First-principles data

crystal, system, theory, remark, result
"antipolar orthorhombic (Pbca) ZrO2 doped with 12.5 cat.% La, charge-compensated by oxygen vacancies on 3.12% of the O sites", "Zr28La4O62 SQS supercell, one configuration, matched to the polar phase's (001) plane at -2% biaxial strain, own lowest-energy orientation", r2SCAN+rVV10, -, CN_eff(La) 7.0; average bond length lav of La 2.415 Å; CN_eff(Zr) 6.5; average bond length lav of Zr 2.136 Å; CN_eff(O) 3.2; average bond length lav of O 2.148 Å
"(La, Na) co-doped SrHfO3 perovskite (1 La and 1 Na on Sr sites per 8 f.u.)", "lowest in energy of the configurations tested, no applied stress, space group Pm", r2SCAN+rVV10, not checked against measurements, CN_eff(La) 7.6; largest deviation of La from its ideal lattice site 0.21 Å; mean distance between sodium and its coordinating neighbours 2.658 Å; shortest nearest-neighbour bond length at Na sites 2.458 Å; CN_eff(Na) 6.5; largest deviation of Na from its ideal lattice site 0.02 Å
perovskite-phase SrHfO3 with Zn occupying 1 of the Hf sites and La occupying 2 of the Sr sites in 8 formula units, "lowest in energy of the arrangements tried, cell shape and volume relaxed, space group P1", r2SCAN+rVV10, not checked against measurements, CN_eff(La) 7.5; largest deviation of La from its ideal lattice site 0.35 Å; mean distance between hafnium and its coordinating neighbours 2.077 Å; shortest nearest-neighbour bond length at Hf sites 2.011 Å; CN_eff(Hf) 6; largest deviation of Hf from its ideal lattice site 0.03 Å
"TiO2:La,Cl (rutile, 1 La_Ti + 1 Cl_O in 16 f.u.)", "space group Cm, lowest-energy configuration sampled, fully relaxed at zero pressure", r2SCAN+rVV10, not checked against measurements; the rutile cell can't hold a distortion that may lower it; its symmetry isn't settled, CN_eff(La) 5.8; largest deviation of La from its ideal lattice site 0.30 Å; largest deviation of O from its ideal lattice site 0.47 Å; largest deviation of Cl from its ideal lattice site 0.15 Å